First-principles data

We ran r2SCAN+rVV10 on As39Ge30Te31 glass (remark: a learned potential made the glass) and found that its dens. is 5.194 g/cc, its Young's modulus (Y) is 28.990 GPa, its average number of nearest neighbors per atom is 3.013, its mean nearest-neighbour bond distance is 2.563 Å and its energy of formation ΔEf is 0.084 eV/atom.

We ran r2SCAN+rVV10 on amorphous Zr36Hf26Al23Y15 oxide (remark: a learned potential made the glass) and found that its mass density ρm is 6.01 g/cc.

We ran r2SCAN+rVV10 on 51.5Al2O3–30.3TiO2–18.2SiO2 glass (mol%) (remark: a learned potential made the glass) and found that its dens. is 3.263 g/cc, its Young's modulus (Y) is 139.425 GPa, its average cation coordination number is 4.729, its mean nearest-neighbour bond distance is 1.825 Å and its energy of formation ΔEf is -3.195 eV/atom.

We ran a learned potential on Sb23Ge13Se64 glass and found that its dens. is 4.698 g/cc and its number density n is 32.155 atoms/nm³.

We ran a learned potential on amorphous Si70Al23Ti7 oxide and found that its dens. is 2.313 g/cc, its number density n is 67.683 atoms/nm³ and its average cation coordination number is 4.057.

We ran r2SCAN+rVV10 on As15Si9Te56S20 glass (remark: a learned potential made the glass) and found that its dens. is 4.642 g/cc, its Young's modulus (Y) is 17.564 GPa, its average number of nearest neighbors per atom is 2.427, its mean nearest-neighbour bond distance is 2.545 Å and its energy of formation ΔEf is -0.071 eV/atom.

We ran r²SCAN on non-crystalline Fe45B29W14Mn12 (remark: a learned potential made the glass) and found that its dens. is 9.411 g/cc, its average number of nearest neighbors per atom is 11.841, its mean nearest-neighbour bond distance is 2.472 Å and its energy of formation ΔEf is 0.047 eV/atom.

We ran r2SCAN+rVV10 on Al0.59Si0.41O1.415N0.193 glass (remark: a learned potential made the glass) and found that its dens. is 2.779 g/cc, its Young's modulus (Y) is 118.852 GPa, its average cation coordination number is 4.226, its mean nearest-neighbour bond distance is 1.748 Å and its energy of formation ΔEf is -2.823 eV/atom.

We ran r2SCAN+rVV10 on amorphous Al58B23Si19 oxide (remark: a learned potential made the glass) and found that its mass density ρm is 2.65 g/cc.

We ran r2SCAN+rVV10 on amorphous Zn69Ga22In9 oxide (remark: a learned potential made the glass) and found that its mass density ρm is 5.53 g/cc.

We ran r2SCAN+rVV10 on Si24Ge16S44Se16 glass (remark: a learned potential made the glass) and found that its mass density ρm is 2.75 g/cc.

We ran r²SCAN on non-crystalline Fe79B8P7Co6 (remark: a learned potential made the glass) and found that its mass density ρm is 7.39 g/cc.

We ran r2SCAN+rVV10 on amorphous Ge48Se32Te20 (remark: a learned potential made the glass) and found that its dens. is 5.046 g/cc, its Young's modulus (Y) is 28.468 GPa, its average number of nearest neighbors per atom is 2.943, its mean nearest-neighbour bond distance is 2.562 Å and its energy of formation ΔEf is -0.059 eV/atom.

When 28.9Ta2O5–19.3La2O3–32.6ZrO2–19.3HfO2 glass (mol%) is calculated with r2SCAN+rVV10 (remark: a learned potential made the glass), the dens. is 7.173 g/cc, the Young's modulus (Y) is 101.036 GPa, the average cation coordination number is 6.418, the mean nearest-neighbour bond distance is 2.182 Å and the energy of formation ΔEf is -3.460 eV/atom.

We ran r2SCAN+rVV10 on 50La2O3–25Nb2O5–25Ta2O5 glass (mol%) (remark: a learned potential made the glass) and found that its dens. is 6.373 g/cc, its Young's modulus (Y) is 84.554 GPa, its average cation coordination number is 6.536, its mean nearest-neighbour bond distance is 2.282 Å and its energy of formation ΔEf is -3.408 eV/atom.

When amorphous Si61Al39 oxynitride with 28% N is calculated with a learned potential, the dens. is 2.700 g/cc, the number density n is 80.624 atoms/nm³ and the average cation coordination number is 4.101.

We ran r2SCAN+rVV10 on amorphous Zn36In24Sn22Mg18 oxide (remark: a learned potential made the glass) and found that its mass density ρm is 5.81 g/cc.

We ran a learned potential on Si0.69Ta0.31O1.967N0.126 glass and found that its dens. is 3.760 g/cc, its number density n is 64.404 atoms/nm³ and its average cation coordination number is 4.330.

When amorphous Si54Ca27La19 oxide is calculated with r2SCAN+rVV10 (remark: a learned potential made the glass), the mass density ρm is 3.56 g/cc.

We ran r2SCAN+rVV10 on Ga19Te81 glass (remark: a learned potential made the glass) and found that its dens. is 5.483 g/cc, its Young's modulus (Y) is 20.478 GPa, its average number of nearest neighbors per atom is 2.702, its mean nearest-neighbour bond distance is 2.730 Å and its energy of formation ΔEf is -0.078 eV/atom.

When 29.9Al2O3–49.4ZrO2–20.8HfO2 glass (mol%) is calculated with r2SCAN+rVV10 (remark: a learned potential made the glass), the mass density ρm is 5.41 g/cc.

We ran r2SCAN+rVV10 on 95Ta2O5–5La2O3 glass (mol%) (remark: a learned potential made the glass) and found that its dens. is 7.555 g/cc, its Young's modulus (Y) is 81.631 GPa, its average cation coordination number is 5.724, its mean nearest-neighbour bond distance is 1.994 Å and its energy of formation ΔEf is -3.062 eV/atom.

When Hf0.62Sr0.38O1.178N0.295 glass is calculated with r2SCAN+rVV10 (remark: a learned potential made the glass), the mass density ρm is 7.48 g/cc.

When 82.4HfO2–17.6Al2O3 glass (mol%) is calculated with r2SCAN+rVV10 (remark: a learned potential made the glass), the mass density ρm is 8.04 g/cc.

We ran r2SCAN+rVV10 on 94.2SiO2–5.8P2O5 glass (mol%) (remark: a learned potential made the glass) and found that its dens. is 2.312 g/cc, its Young's modulus (Y) is 68.267 GPa, its average cation coordination number is 4.010, its mean nearest-neighbour bond distance is 1.612 Å and its energy of formation ΔEf is -2.882 eV/atom.

When Si0.53Mg0.47O0.718N0.541 glass is calculated with r2SCAN+rVV10 (remark: a learned potential made the glass), the mass density ρm is 2.87 g/cc.

We ran r²SCAN on amorphous Fe80B12Ge8 (remark: a learned potential made the glass) and found that its mass density ρm is 7.53 g/cc.

When 57.9SiO2–16.4Al2O3–15.1B2O3–10.5ZnO glass (mol%) is calculated with r2SCAN+rVV10 (remark: a learned potential made the glass), the dens. is 2.518 g/cc, the Young's modulus (Y) is 65.560 GPa, the average cation coordination number is 3.840, the mean nearest-neighbour bond distance is 1.652 Å and the energy of formation ΔEf is -2.801 eV/atom.

When amorphous Ge42Sb21Te37 is calculated with r2SCAN+rVV10 (remark: a learned potential made the glass), the dens. is 5.710 g/cc, the Young's modulus (Y) is 34.321 GPa, the average number of nearest neighbors per atom is 3.137, the mean nearest-neighbour bond distance is 2.699 Å and the energy of formation ΔEf is 0.089 eV/atom.

When amorphous Al65Si35 oxynitride with 20% N is calculated with r2SCAN+rVV10 (remark: a learned potential made the glass), the mass density ρm is 3.00 g/cc.

We ran r²SCAN on non-crystalline Co71P18Y11 (remark: a learned potential made the glass) and found that its mass density ρm is 7.34 g/cc.

We ran r²SCAN on non-crystalline Co75Zr20P5 (remark: a learned potential made the glass; some cells are partly ordered) and found that its mass density ρm is 8.11 g/cc.